Simulation summary

bare Si<sub>0.5</sub>Ge<sub>0.5</sub>(100) in the p(2×2) buckled-dimer reconstruction, surface Si atom (bonded to 2 Si and Ge, and to Cl of the adsorbate; 0.7 Å below the adsorbate-free surface's top heavy atom) beside intact adsorbed ZrCl4, adsorbed at a surface density of 0.82 × 10¹⁴ per cm² | r2SCAN on r2SCAN+rVV10 geometries (remark: one random arrangement of the alloy) | ground-state Bader charge of Si: 0.24 e | final-state partial charge on Si from Bader analysis, including the charge of the core hole: -0.58 e
monoclinic HfO<sub>2</sub> in P2<sub>1</sub>/c, No. 14, silicon–hydrogen complex (Si<sub>Hf</sub>–H<sub>i</sub>), overall spin moment 0 μB when the defect charge is +1, 1 μB when it is 0 | HISS (remark: one charge is never the lowest (negative U); such values missed their lab check) | relaxation energy in charge state +1, from the equilibrium geometry of charge state 0: 3.26 eV